DFT results

| crystal | space group | method | result |
|---|---|---|---|
| Lu2Au2In | P4/mbm | r²SCAN | electric field gradient Vzz at Au -16.6 ×10²¹ V/m²; (Vxx − Vyy)/Vzz at the Au site 0.98 |
| Zr₃RhAu₂Zn₃ | P6̄2m | r²SCAN | electric field gradient Vzz at Au 31.2 ×10²¹ V/m²; (Vxx − Vyy)/Vzz at the Au site 0.00; size of the Au NMR quadrupolar coupling CQ 413 MHz; highest nuclear quadrupole resonance frequency of gold 206 MHz |
| Fr₃IrF₆ | C2/m | r²SCAN | electric field gradient Vzz at Ir -0.70 ×10²¹ V/m²; (Vxx − Vyy)/Vzz at the Ir site 0.31; size of the Ir NMR quadrupolar coupling CQ 13.7 MHz; highest nuclear quadrupole resonance frequency of iridium 6.97 MHz |
| Ag₄Au₄Ga | I4/mmm | r²SCAN | electric field gradient Vzz at Au -2.90 ×10²¹ V/m²; (Vxx − Vyy)/Vzz at the Au site 0.66; size of the Au NMR quadrupolar coupling CQ 38.4 MHz; highest nuclear quadrupole resonance frequency of gold 20.5 MHz |
| CoIrAl₂ | P4/mmm | r²SCAN | electric field gradient Vzz at Co -0.60 ×10²¹ V/m²; electric field gradient Vzz at Ir -2.30 ×10²¹ V/m²; (Vxx − Vyy)/Vzz at the Ir site 0.00 |
| HfPdPt₂ | P4/mmm | r²SCAN | electric field gradient Vzz at Pt -12.8 ×10²¹ V/m²; (Vxx − Vyy)/Vzz at the Pt site 0.53 |
| PdPtAgB | R3m | r²SCAN | electric field gradient Vzz at Pt -7.30 ×10²¹ V/m²; (Vxx − Vyy)/Vzz at the Pt site 0.00 |
| YMnIrSi₂ | I4̄m2 | r²SCAN | electric field gradient Vzz at Mn -0.60 ×10²¹ V/m²; (Vxx − Vyy)/Vzz at the Mn site 0.79 |
| NaHgInCl₆ | P3̄1c | r2SCAN+rVV10 | electric field gradient Vzz at Hg 3.43 ×10²¹ V/m²; (Vxx − Vyy)/Vzz at the Hg site 0.00 |
| Ti₂PtSi₂ | C2/m | r²SCAN | electric field gradient Vzz at Pt -14.4 ×10²¹ V/m²; (Vxx − Vyy)/Vzz at the Pt site 0.65 |
| Pd₃PtSn | Pnma | r²SCAN | electric field gradient Vzz at Pt -4.64 ×10²¹ V/m²; (Vxx − Vyy)/Vzz at the Pt site 0.55 |
| Pt₃AgB | P6̄m2 | r²SCAN | electric field gradient Vzz at Pt -12.1 ×10²¹ V/m²; (Vxx − Vyy)/Vzz at the Pt site 0.14 |